First-principles data

compound  space group  method  mean lattice thermal conductivity at 300 K [W/(m K)]  lattice thermal conductivity across the c axis at 300 K [W/(m K)]  lattice thermal conductivity along the c axis at 300 K [W/(m K)]  mean lattice thermal conductivity at 300 K with a single isotope of each element [W/(m K)]
Ga8PAs7  R3m  PET-OMat-S (machine-learned potential)  22.81  24.98  18.47  23.19
NaZnP  P4/nmm  PET-OMat-S (machine-learned potential)  2.389  2.674  1.819  2.408